Calculated properties

Ta3WMo in P-1
functional: r²SCAN
remark: metallic, and in good metals electrons carry most of the heat
bulk over shear modulus: 3.10
longitudinal sound speed: 4.57 km/s
transverse sound speed: 2.17 km/s
mean sound speed: 2.44 km/s
Debye temperature: 283 K
minimum lattice thermal conductivity: 0.75 W/(m K)

Y6SbAs2Se3 in C2/m
functional: r2SCAN+rVV10
plasma frequency: 3.99 eV
rms Fermi velocity: 6.73 ×10⁵ m/s
resistivity times mean free path: 21.8 ×10⁻¹⁶ Ω m²
lowest plasma frequency: 3.49 eV
highest plasma frequency: 4.36 eV
resistivity times mean free path along best axis: 18.5 ×10⁻¹⁶ Ω m²

K2CePd3S6 in Fmmm
functional: r2SCAN + spin-orbit coupling
r2SCAN gap with the coupling: 0.83 eV

NaInAs in C2/m
functional: r2SCAN+rVV10
distance to the next valence band: 0.54 eV

Sc3Zr2Cu3 in Immm
functional: r²SCAN
mean Bader charge (Sc): 1.47 e
mean Bader charge (Zr): 0.06 e
mean Bader charge (Cu): -1.51 e

BaMnF6 in R-3
functional: r2SCAN+U
mean Bader charge (Ba): 1.80 e
mean Bader charge (Mn): 2.26 e
mean Bader charge (F): -0.68 e

C6H20N6O8Pt in P-1
functional: r2SCAN+rVV10
hole mass (at 13° from [10−1]): 2.1 m_e
hole mass (at 2° from [101]): 4.1 m_e

Nb2SiC in P63/mmc
functional: r²SCAN
permittivity at 633 nm (ε1): 2.4
permittivity at 633 nm (ε2): 36